With GGA-PBE, we obtain for FeNiB2(100) surface (I-4m2) (thickness t = 5.9 Å) a density of states within about 0.2 eV of the Fermi level of 0.571 states/eV per atom, a spin polarisation near the Fermi level of -27.00 % and a largest spin moment on one atom of 1.703 μB.
Calculations on a manganese substitutional on tantalum in C14 TaFe2 (on 1 of 12 sublattice sites) with r²SCAN yield a density of states within about 0.4 eV of the Fermi level of 0.811 states/eV per atom, a spin polarisation near the Fermi level of 15.17 %, a net spin moment of the cell of 51.48 μB and a largest spin moment on one atom of 3.522 μB.
Calculations on a neutral selenium-on-sulfur antisite (site 1 of 3) in Mo4S3Se3Te2 (P3m1) (36-atom cell, chemical potentials of the pure elements) with PET-OMat-S+D3(BJ) (machine-learned potential) yield a defect formation energy of 0.36 eV.
With HSE06@PBE, we obtain for PbSn3O8 (Cmmm) a calculated band gap of 1.84 eV.
Calculations on SiS2(001) surface (Pa-3) (thickness t = 5.7 Å) with HSE (remark: doubtful: the cells may differ in a second way, such as a distortion that only some of them made, so their differences needn't come from the stated change) yield an ionization potential of 6.84 eV.
With r2SCAN+D4, we obtain for Zn3CdSe4 (I-42m) a volume of 23.3 Å³ per atom.
Calculations on a (100) slab of ScAg2 (thickness ≈ 7 Å, Hg substituted for the outermost Ag) with GGA-PBE yield a density of states within about 0.2 eV of the Fermi level of 0.770 states/eV per atom.
With PBE+D3(BJ), we obtain for an ultrathin sheet of HfSSe (Cm) (2 layers thick) a mean distance to the nearest neighbour of 2.573 Å, a height between the outermost atoms of 9.248 Å and a mean spacing of the layers of 5.993 Å.
With GGA-PBE, we obtain for Lu2Co5RuB4 (Cmmm) a volume of 11.1 Å³ per atom.
With PET-MAD-S 1.6 (machine-learned potential), we obtain for the (100) surface of Pb2SnSe3 (Immm) (4.3 Å film) a surface energy of 0.20 J/m².
Calculations on an ultrathin sheet of graphite (C) (P6_3/mmc) (1-layer slab) with vdW-DF-cx yield a cleavage energy of 0.49 J/m².
Calculations on NaBiF4 (R-3m) with SevenNet-0 (machine-learned potential) yield a volume of 15.6 Å³ per atom.